Calculated properties

r2SCAN+rVV10 predicts that the (101) surface of Ti3Ru2 in #123 (11.9-Å-thick slab) has a vacuum work function of 3.87 eV. r2SCAN+SOC predicts that the (100) surface of Cu3Sn in I4/mmm (9.6 Å film) has a vacuum work function of 4.55 eV. HSE06 hybrid DFT gives Li2TeO4 in #91 a computed electronic band gap of 4.18 eV. v2-sregTM gives neutral v_{Ti} in ScTiAl6 in #123 (calculated in a cell of 64 atoms) a N(E) within ~0.4 eV of E_F of 0.384 states/eV per atom.